Computed values

formula	space group	system	functional	result
AlGeAsO6	P42nm	-	DD-r²SCANH with spin-orbit coupling	calculated bandgap 5.34 eV
Ni4TiGe3O12	R-3	ion: Cu, by: interstitial, directions: 1	r²SCAN (on a learned potential's structures, which DFT didn't relax again where its forces were small, with any size correction from that potential's own relaxations)	migration energy Em of Cu_i along the easiest route 1.22 eV